| crystal | system | theory | remark | unit cell parameter a [Å] | lattice parameter b [Å] | lattice constant c [Å] | V/f.u. [Å³] |
|---|---|---|---|---|---|---|---|
| NaCl-type MgO | (001) epi film fully strained to NbN, SG I4/mmm, pc axes a ≤ b | DFT (LDA) | not checked against measurements | 4.358 | 4.358 | 4.060 | 19.28 |